Simulation summary

cubic TiN(100) on a rhombohedral CaPtF6(01-12) substrate
functional: r2SCAN+rVV10
remark: this method failed a lab check: work of separation
work of separation: 2.57 J/m²

InxGa1−xP (x = 0.4375)/AlxGa1−xAs (x = 0.625) interface, (001) orientation, at the in-plane lattice constant of AlAs0.9375P0.0625
functional: HSE06 + spin-orbit coupling
electron barrier from the first layer into the second: 0.132 eV
hole barrier from the first layer into the second: -0.123 eV
calculated first layer's gap: 1.95 eV
calculated second layer's gap: 1.96 eV

hexagonal BaAgSb(10-12) on a monoclinic Ba3P14(10-1) substrate
functional: r2SCAN+rVV10
work of separation: 0.494 J/m²
shortest distance across: 2.45 Å
interface dipole: 0.0194 eV

Pnma NiSi(001) on Fm-3m CaSe(100)
functional: r2SCAN+rVV10 with HSE06 band edges
remark: this method failed a lab check: a barrier's change between two metals on one substrate
electron barrier: 0.966 eV
hole barrier: 1.88 eV

Fe(110) coating on fluorite-structured CaF2(111)
functional: r2SCAN+rVV10
spacing: 2.34 Å

SrxCa1−xZrO3 (x = 0.5)/KNbO3 interface, (001) orientation, at the in-plane lattice constant of Ba0.5Sr0.5TiO3
functional: a dielectric-dependent hybrid + spin-orbit coupling
hole barrier from the first layer into the second: -0.388 eV
calculated first layer's gap: 5.91 eV
calculated second layer's gap: 2.94 eV

Mg(OH)2 on PbI2
functional: r2SCAN+rVV10
binding energy: 9.75 meV/Å²
spacing: 2.54 Å
interface dipole: -0.0945 eV

tetragonal CuGaSe2(110) covered by orthorhombic Na2PtO2(001)
functional: r2SCAN+rVV10 with HSE06 band edges
valence offset (film less substrate): 0.717 eV
conduction offset (film less substrate): 2.54 eV

hexagonal NbB2(0001) on a cubic InP(111)B substrate
functional: r2SCAN+rVV10
remark: this method failed a lab check: work of separation
work of separation: 3.69 J/m²

rock-salt NbN(100) on a cubic ZnFe2O4(100) substrate
functional: r2SCAN+rVV10
remark: this method failed a lab check: work of separation
work of separation: 2.37 J/m²

P4/mmm TiAl(101) on Fm-3m BaSe(100)
functional: r2SCAN+rVV10
shortest distance across: 2.59 Å
interface dipole: 2.09 eV

rhombohedral La4Ti3O12(0001) with a cubic LaMg(111) overlayer
functional: r2SCAN+rVV10 with HSE06 band edges
remark: this method failed a lab check: a barrier's change between two metals on one substrate
electron barrier: 0.306 eV
hole barrier: 4.19 eV